Simulation summary

GGA-PBEsol predicts that Al2 La1 O6 Sc1 in #44 (+0.8% biaxial strain in the (001) plane) has a calculated bandgap energy of 3.7 eV.